Compound & Space group & Case & Theory & Remark & Result \\
\hline
Ge–Ge bond-breaking reaction of N(CH$_{3}$)$_{4}$⁺/OH⁻ with GeH(OH)$_{2}$-GeH$_{3}$, a cluster model for germanium, in water & - & 3 further explicit waters, etchant at 1 mol/L, its parts already together, associative path & ωB97M-V/SMD//B3LYP-D4 & this method missed its lab check; ωB97M-V's barriers for Ge and SiGe are far above those from measured etch rates & overall free-energy barrier ΔG‡ (25 °C, largest climb from the reactants or any earlier minimum) 65.9 kJ/mol; base-10 logarithm of the per-bond Eyring rate in s⁻¹ at 25 °C and a pre-associated etchant concentration of 1 mol L⁻¹ 1.3 \\
a-In-Ga-O (cation ratio In:Ga = 1:5) & - & O atom (bonded to 3 Ga; 2.70 Å from the defect) at an O vacancy holding two H (charge 0; as two H on metals; the missing O was bonded to 3 Ga; nearest metals Ga at 1.9 Å, Ga at 2.0 Å, Ga at 2.1 Å, Ga at 3.7 Å and Ga at 3.9 Å) & LAK on r2SCAN geometries & such values missed their lab check; a learned potential made the glass & ¹⁷O C_Q 5.69 MHz \\
intermetallic ScAl & Pm$\bar{3}$m, #221 & unsupported (110) film with a thickness of 0.95 nm, made, 4 atomic layers, 300 K, current along [001] & PBEsol on rescaled r2SCAN geometries & not checked against measurements & Sharvin conductance per unit width with E$_{F}$ shifted by -0.2 eV 3.64 G₀/nm; Sharvin conductance per unit width with E$_{F}$ shifted by -0.1 eV 4.54 G₀/nm; Sharvin conductance per unit width with E$_{F}$ shifted by +0.1 eV 5.45 G₀/nm; Sharvin conductance per unit width with E$_{F}$ shifted by +0.2 eV 6.10 G₀/nm \\
thermal ALD of RuAl on Al/Ru-terminated RuAl(110) from Ru(EtCp)2, then AlH3(N(CH3)3) & - & doses: 10 Pa for 2 s then 100 Pa for 10 s, with 5 s purges & a mean-field microkinetic model on RPBE//rev-vdW-DF2 (worse than guessing on published processes) & this model missed its lab check; the model has no sink for the precursor's carbon, so any that stays limits growth; the cycles deposit an excess of the co-reactant's metal, with solid C favoured; the co-reactant alone keeps depositing its own metal & net Al loading per cycle at T = 300 °C 1.2e+07 atoms/nm²; net Ru loading per cycle at T = 300 °C 0.00 atoms/nm²; net Al loading per cycle at T = 400 °C 1.1e+07 atoms/nm²; net Ru loading per cycle at T = 400 °C 0.00 atoms/nm² \\
(100) surface of β-ZrF$_{4}$ with one ZrF$_{4}$ unit added & - & reaction Zr* + 4 F* + Hdmae(g) → ZrF3(dmae)(g) + HF(g) (dmae = 2-dimethylaminoethoxide) at the added Zr atom (originally bonded to 6 F), 1.54 nm² cell & ωB97M-V//r2SCAN+rVV10 & r2SCAN+rVV10 missed its lab check on which materials etch & ΔE$_{rxn}$ per atom removed (overall reaction) 1.73 eV \\
fluorinated ($\bar{1}$11) facet of m-HfO$_{2}$ (θ_F = 18.3 nm⁻²) & - & C atom (bonded to H, 2 C and Co; one of 5 alike) of intact adsorbed CoCp(CO)2, coverage 0.76 per nm² & HSE06 ΔSCF on r2SCAN+rVV10 geometries & its lab check passed, but had no case like this; the surface is metastable, as it has a lower form; a bond of the surface opens & BE(C 1s) relative to E$_{vac}$ of the surface prior to adsorption (single-line experimental calibration) 290.86 eV \\
an extra Hf atom in hydrogenated amorphous silicon nitride (SiN:H) with 20% H & - & charge +1, Fermi level at mid-gap, mean over cells' lowest sites & r2SCAN+rVV10 on r2SCAN geometries & not checked against measurements; the glass is a bond-switching model; charge or spin leaves the guest in some cells; the glass settled further in some cells & heat of solution relative to bulk Hf 0.52 eV; insertion energy relative to an isolated Hf atom -6.16 eV \\
α-cristobalite SiO$_{2}$(101) with 4.9 × 10¹⁴ F atoms/cm² & - & recoil ejection of SiF from the surface, kick 50° from the outward normal at a random open azimuth to the group SiF as a whole, which has 3 Si-O bonds to the surface and whose Si lies 1.45 Å below the highest atom, 1.63 nm² cell at 0 K, one trajectory after a recoil of 29.55 eV & r2SCAN molecular dynamics & - & change in potential energy ΔU at t = 90.76 fs 17.60 eV \\
the reaction CH3OH* → CH3* + OH* on Ru(0001) precovered with 0.6 cymene per nm² & - & 1.59 nm² cell, cymene: p-cymene & optB88-vdW//rev-vdW-DF2 & the same calculation in rev-vdW-DF2 missed its lab check on clean surfaces' barriers; the clean surface's cell may differ in width & ΔE$_{a}$,app (covered − clean), with gas-phase reference states 0.14 eV \\
4H-SiC & - & Si antisite on the C site neighboring a Si antisite on the C site (SiC–SiC), 4H polytype, charge +1, Cs symmetry & r2SCAN meta-GGA & - & mean Si–Si distance (defect Si to 4 neighbours) 2.177 Å; total spin moment m$_{spin}$ 1 Bohr magnetons \\
amorphous In-Zn oxide (In:Zn = 2:1) & - & In atom (neighbours O at 2.18, 2.19, 2.20, 2.20 and 2.23 Å; H at 1.92 Å; nearest metal In at 3.03 Å; 1.92 Å from the defect) at an O vacancy holding one H (charge -1; as H on metal; the missing O was bonded to 3 In; nearest metals In at 1.7 Å, In at 1.9 Å, In at 2.2 Å, In at 3.3 Å and In at 3.7 Å) & HSE06 ΔSCF on r2SCAN geometries & not checked against measurements; a learned potential made the glass; it may ionize in a larger cell; metals trap two of the electrons, and in HSE06 such forms are almost never as stable as charge +1; without the cell's charged background, about 0.2 eV higher per unit of positive charge & In 3d core-level shift (CLS) from the mean In binding energy in the pristine film 0.38 eV \\
a-Ga-Zn-O (cation ratio Ga:Zn = 5:1) & - & O atom (bonded to 3 Ga; to 2 Ga and 1 Zn without the defect; 3.01 Å from the defect) at an O vacancy (charge +2; the missing O was bonded to 3 Ga; nearest metals Ga at 2.6 Å, Ga at 2.7 Å, Ga at 2.8 Å, Ga at 3.0 Å and Ga at 3.4 Å) & HSE06 on r2SCAN geometries & such values missed their lab check; a learned potential made the glass & ¹⁷O C_Q 4.58 MHz \\
Si(100)-(2×1), with one F on each dimer atom & - & N atom (in H8NSi3; bonded to 3 Si) of reacted trisilylamine (split into FH8NSi3 (with F from the slab, with no bond to the surface) and H (on Si)), coverage 0.85 per nm² & HSE06 ΔSCF on r2SCAN+rVV10 geometries & its lab check passed, but had no case like this; other products may be lower & BE(N 1s) relative to E$_{vac}$ of the surface prior to adsorption (single-line experimental calibration) 403.73 eV \\
amorphous In-Ga-Zn oxide (In:Ga:Zn = 1:4:1) & - & In atom (bonded to 5 O; 3.83 Å from the defect) at interstitial H (charge -1; as a hydroxyl; nearest metals Ga at 2.4 Å, Ga at 2.5 Å, In at 2.5 Å, Ga at 3.3 Å and Ga at 3.5 Å) & r2SCAN meta-GGA & not checked against measurements; a learned potential made the glass; the structure isn't a minimum in HSE06; metals trap two of the electrons, and in HSE06 such forms are almost never as stable as charge +1; includes a lasting rearrangement of the glass; without the cell's charged background, about 0.2 eV higher per unit of positive charge; with the core hole its sign may differ & initial-state In 1s core-level binding energy shift relative to the In average in the defect-free film 0.19 eV; initial-state In 1s core-level binding energy shift relative to the same atom in the defect-free structure 0.01 eV \\
F⁻-mediated splitting of SiH$_{2}$(GeH$_{3}$)-GeH$_{3}$ (SiGe model cluster) at its Si–Ge bond under aqueous conditions & - & no further explicit waters, etchant at 1 mol/L, associative path & DLPNO-CCSD(T)/CBS//B3LYP-D4 plus ωB97M-V/SMD solvation & this method missed its lab check; no saddle was found, so a constrained structure stands in for it; with so few waters the separated reactants lie too high, so the etchant seems too reactive & Gibbs free energy of the first transition state (Si-F bond formation) relative to the separated reactants at 25 °C 23.7 kJ/mol; Gibbs energy of the Si–Ge cleavage transition state (TS2) at 25 °C measured from the reactants at infinite separation -10.7 kJ/mol \\
ruthenium oxide RuO$_{2}$ & P4$_{2}$/mnm, #136 & He hopping between interstitial positions & r2SCAN+rVV10 on rescaled r2SCAN geometries & not checked against measurements; run without spin, though r2SCAN would give the crystal moments & activation barrier for 3D migration neglecting zero-point vibrational energy 1.58 eV; E$_{m}$ for 3D diffusion (incl. r2SCAN ZPE) 1.60 eV \\
iodine-doped R3m InGaZnO$_{4}$ with a dopant concentration of 1.4×10²¹ cm⁻³ (2.78% of the oxygen sites) & - & crystal with Ga and Zn in separate layers, periodic array of neutral dopants, site beside 1 Ga and 3 Zn, at the undoped r2SCAN lattice, no spin-orbit coupling & TASK on r2SCAN geometries & the same calculation in HSE06 missed its lab check & calculated change in E$_{g}$ with doping (host-like valence edge to host-like conduction edge) -0.053 eV \\
a-InGaZnO (In:Ga:Zn = 1:1:2) & - & O atom (neighbours Ga at 1.86 Å (which has 4 O), In at 2.07 Å (6 O), In at 2.09 Å (5 O)), defect-free, quenched sample 8, 1 eV broadening, energy scale calibrated to ZnO's measured peak & r2SCAN with a full core hole & not checked against measurements; a learned potential made the glass & oxygen K-edge photoabsorption cross section at peak 1 of 3 1.11 Mb; cross section at the 2nd of 3 maxima in the O K-edge NEXAFS 0.79 Mb; O K-edge absorption cross section at the 3rd of 3 peaks 0.59 Mb \\
the reaction W((CH3)3CN)2(N(CH3)2)2(g) + 12 H2O(g) → W(s) + 12 CO(g) + 27 H2(g) + 2 N2(g) & - & - & ωB97M-V with measured sublimation enthalpies & this method missed its lab check & reaction enthalpy ΔH at T = 298 K 18.71 eV \\
amorphous In-Ga-Zn oxide (In:Ga:Zn = 1:3:2) & - & Ga atom (with a share of the trapped electrons; neighbours O at 1.86, 1.87 and 1.92 Å; nearest metal Zn at 2.62 Å; 1.54 Å from the defect) at an O vacancy (charge 0; the missing O was bonded to 2 Ga and 1 Zn; nearest metals Ga at 1.5 Å, Ga at 1.5 Å, Zn at 2.0 Å, Ga at 2.9 Å and Zn at 3.5 Å) & LAK ΔSCF on r2SCAN geometries & not checked against measurements; a learned potential made the glass & Ga 2p core-level shift (CLS) from the mean Ga binding energy in the pristine film 0.07 eV \\
one Pt atom on free-standing monolayer 1H-MoS2 with two S vacancies, one in each face and as close as they can be, at 2% biaxial tension & - & - & RPBE on r2SCAN+rVV10 geometries & the same calculation in r2SCAN+rVV10 missed its lab check; the top is a crossing of two electronic states & E$_{TS}$ − E$_{free}$ atom for penetration through the sheet -2.73 eV; energy of the penetration transition state referenced to the adatom on the pristine sheet -0.45 eV \\
cobalt silicide CoSi & P2$_{1}$3, #198 & unsupported (100) film with a thickness of 1.75 nm, made, 32 atomic layers, both faces Co/Si-terminated and cut 0.87 Å above the next Co/Si layer, with 5.2 N atoms/nm² adsorbed in an ordered layer on the top face & r2SCAN meta-GGA & magnetic here, unlike the bulk, perhaps spuriously; functionals differ widely on its moments & Fermi-level DOS normalized per conductor atom 0.250 states/(eV atom) \\
a-In-Ga-O (cation ratio In:Ga = 1:2) & - & O atom (bonded to 3 Ga; 1.70 Å from the defect) at interstitial H (charge +1; as a hydroxyl; nearest metals Ga at 2.3 Å, Ga at 2.7 Å, In at 2.7 Å, Ga at 2.8 Å and Ga at 2.9 Å) & LAK on r2SCAN geometries & such values missed their lab check; a learned potential made the glass; includes a lasting rearrangement of the glass; the sign means little, as η is near 1 & ¹⁷O C_Q 3.89 MHz \\
fluorinated rutile-phase GeO$_{2}$(110) carrying 5.6 on-top F and 5.6 bridging F per nm² & - & etch step *GeF + *O + HF(g) + HF(g) → *GeF-F + *O-H + HF(g) (HF splitting its H-F bond over GeF and O, with a second HF as the proton's relay), 1.07 nm² cell & r2SCAN+rVV10 & other bonds change too; sensitive to the slab's thickness & zero-point energy term ΔZPE in the reaction barrier from the adsorbed state -0.08 eV; vibrational zero-point correction to the saddle-point energy relative to the infinitely separated reactants 0.06 eV; ΔE$_{ZPE}$ (separated reactants → separated products) 0.12 eV \\
metal-ferroelectric-metal stack of (001)-oriented Pca2_1 HfO$_{2}$ and Si-terminated WSi$_{2}$(001) at zero bias & - & 8 cation planes thick, tetragonal WSi2 strained to fit the film, abrupt single-domain model, polarization counted from cubic fluorite, polarized from bottom to top, with one O moved from the film's outermost layer into the electrode at the top interface, one per 52 Å², neutral cell, planes counted from the interface that the polarization points away from & r2SCAN+rVV10 & not checked against measurements & Fermi-level density of states of cation layer 1 0.071 per eV per cation; Fermi-level density of states of cation layer 2 0.0027 per eV per cation; Fermi-level density of states of cation layer 3 0.00018 per eV per cation; Fermi-level density of states of cation layer 4 1.7e-05 per eV per cation; Fermi-level density of states of cation layer 5 2.6e-05 per eV per cation; Fermi-level density of states of cation layer 6 0.00035 per eV per cation \\
Co & Fm$\bar{3}$m, #225 & silver impurity atom on the (111) facet, unreconstructed, with the B step (close-packed, with a triangular microfacet), on the vicinal (332) surface with terraces 11.3 Å wide, one Ag per 7.3 Å of step, with Ag as an adatom on the terrace, in an fcc hollow & GGA-PBEsol & not checked against measurements; on a coarse k-mesh & energy relative to the most stable adatom site on the terrace 0.00 eV \\
perovskite BaTiO$_{3}$ supercell of 8 formula units with 2 Ba replaced by Nd and another 1 Ba removed & - & lowest arrangement found, stress-free, space group P4mm, pseudocubic axes a ≤ b ≤ c, single domain at 0 K and fixed strain & DFT-LDA & the same calculation in r2SCAN+rVV10 missed its lab check; the cell is polar, so this may be a frozen ferroelectric's response & dielectric constant along b between fields of ±1 MV/cm 204; b-axis polarization induced by an electric field of 1 MV/cm 18.00 μC/cm²; energy stored per unit volume in a 1 MV/cm field parallel to b 6.32 J/cm³ \\
bare CoSi2(111), ending in a Si-Co-Si trilayer & - & ordered monolayer of the amine C18H39N (R-NH2 → RNH2*, R = octadecyl), 4.1 molecules per nm², 2 per cell & rev-vdW-DF2 & not checked against measurements & WF of the uncoated surface 5.32 eV \\
reaction Mo(CH2CHCH2)Cp(CO)2* → Mo(cyclo[CCHCHCHCH])(CH2CHCH2)(CO)2* + H* on Mo(321) precovered with 6.6 CO per nm² & - & 1.67 nm² cell & harmonic transition-state theory on RPBE//rev-vdW-DF2 & an adsorbate's ring lies on the surface, and has nearly left its metal; the barrier may be far too high, as the path may not begin at the reactant's lowest pose; the barrier may be too low, as DFT didn't follow the whole path; may be too fast, as any rise to the separated fragments isn't counted & lg(k$_{fwd}$/s⁻¹) at 200 °C -1.3; lg(k$_{fwd}$/s⁻¹) at 300 °C 1.4; lg(k$_{fwd}$/s⁻¹) at 400 °C 3.3 \\
Ta(CH$_{3}$O)$_{2}$I$_{3}$ + CH$_{3}$OH → Ta(CH$_{3}$O)$_{3}$I$_{2}$ + HI (gas-phase protonolysis) & - & - & r2SCAN-D4//ωB97X-D3(BJ) & the same calculation in ωB97M-V missed its lab check on activation energies & enthalpy of activation at 298 K (singlet pathway, from separated reactants) -8.0 kJ/mol \\
clean wurtzite ZnO(10$\bar{1}$0) & - & ordered monolayer of the carboxylic acid C19H38O2 (R-COOH → RCOO* + H*, R = octadecyl, H* on a surface anion) & rev-vdW-DF2 & not checked against measurements; a small difference, which magnifies errors & grafting energy per additional molecule between grafting densities of 2.98 and 3.98 nm⁻² (negative = favourable) -3.0 eV; grafting energy per additional molecule between grafting densities of 3.98 and 4.47 nm⁻² (negative = favourable) -2.6 eV \\
Si$_{2}$CN$_{4}$ & Aea2, #41 & Ca atom occupying a Si lattice site (CaSi) & HSE06 hybrid DFT & - & d$_{NN}$(Ca–N) at q = -1 2.26 Å; Δr(Ca) from the lattice site, q = -1 1.07 Å; d$_{NN}$(Ca–N) at q = -2 2.25 Å; Δr(Ca) from the lattice site, q = -2 0.82 Å \\